transition-state theory on optB88-vdW//r2SCAN+rVV10 (no better than guessing on published processes) predicts that the initial uptake of tetrakis(dimethylamido)hafnium after the inhibitor thiophene (100 Pa; a layer with a one-molecule gap in each cell wherever it stays) on bare Ru(0001) versus amorphous HfO2 with 6.7 OH per nm² (precursor at 10 Pa) (remark: r2SCAN+rVV10 missed its lab check on sticking probabilities; first steps on ideal surfaces, not a film's selectivity; one patch of a glass that a learned potential made; this approach missed its lab check on selectivity; uptake on Ru(0001) may be too high) has a log10 of the relative uptake rate on Ru(0001) versus HfO2 at 150 °C of -0.1, a log10 of the relative uptake rate on Ru(0001) versus HfO2 at 250 °C of -1.7 and a log10 of the relative uptake rate on Ru(0001) versus HfO2 at 350 °C of -3.1.
DFT-r2SCAN predicts that diffusion of the Al self-interstitial along the Σ9 (221)[1-10] symmetric tilt grain boundary in CsCl-type RuAl (remark: not checked against measurements; a path might leave an antisite behind; may depend on the cell's width; the defect's lowest form includes an antisite, and might come apart) has a minimum migration barrier over directions, relative to the bulk value of 2.17 eV and a migration barrier in the easiest direction minus the bulk's, plus the segregation energy of -2.82 eV.
DFT-PBEsol predicts that cluster of 5 Pt atoms on Mo(110) (lowest form found, unreacted with the surface) (remark: the same calculation in r2SCAN+rVV10 missed its lab check; the program warned about an electronic state) has a binding energy per atom relative to free atoms (positive = bound) of 7.11 eV.
rev-vdW-DF2 gives CCHC(CC)CHCHCC adsorbed on O-precovered Ru(0001) with 9.8 O atoms per nm² (1.02 nm² cell) (remark: the layer rearranges into a higher form than its reference, and a lower one may exist; an adsorbed state may be short-lived) a q_ads (Bader) of -1.20 e, a work-function difference between the surface with and without the adsorbate of -1.35 eV and a highest adsorbate normal-mode frequency (harmonic approximation) of 3086 cm^-1.